Compound & Space group & Case & Theory & Remark & Result \\
\hline
wurtzite-derived Zn3MoN4 & - & - & PBEsol+DMFT & - & highest long-lived on-site d-electron moment in the paramagnetic (PM) phase 0.049 Bohr magnetons; maximum instantaneous local moment of a d shell 1.651 Bohr magnetons \\
LiLa2FeO6 & R-3, rhombohedral & Ga_Fe defect, on 1 of 4 sublattice sites & PBEsol+DMFT & not the ground state & highest long-lived on-site d-electron moment in the paramagnetic (PM) phase 2.773 Bohr magnetons; maximum instantaneous local moment of a d shell 3.056 Bohr magnetons \\
ScAg2CoF7 & Imma, orthorhombic & - & PBEsol+DMFT & not the ground state & highest long-lived on-site d-electron moment in the paramagnetic (PM) phase 2.919 Bohr magnetons; maximum instantaneous local moment of a d shell 2.933 Bohr magnetons \\
Co3Ni3Cu & P6_3/m, hexagonal & - & PBEsol+DMFT & - & highest long-lived on-site d-electron moment in the paramagnetic (PM) phase 1.071 Bohr magnetons; maximum instantaneous local moment of a d shell 1.681 Bohr magnetons; quasiparticle mass renormalisation 2.645 \\